Simulation summary

We ran transition-state theory on r²SCAN+rVV10 on the etch step (*Si)2(*SiH)Si(OH) + H2O(g) + H2O(g) → (*Si)(*SiH)Si(OH)2 + *SiH + H2O(g) (H2O breaking the Si-Si back bond, with a second H2O as the proton's relay) on half-OH, half-H terminated Si(100)-(2×1) surface (one of each per dimer, every OH on the same side of the row) (1.18 nm² cell) (remark: this method missed its lab check on barriers; a higher saddle may lie on the way) and found that its log10 of the rate constant of crossing the barrier in s⁻¹ (from the adsorbed state, 25 °C) is -14.9, its log10 of the rate constant of crossing the barrier in s⁻¹ (from the adsorbed state, 250 °C) is -3.5 and its log10 of the rate constant of crossing the barrier in s⁻¹ (from the adsorbed state, 600 °C) is 2.6.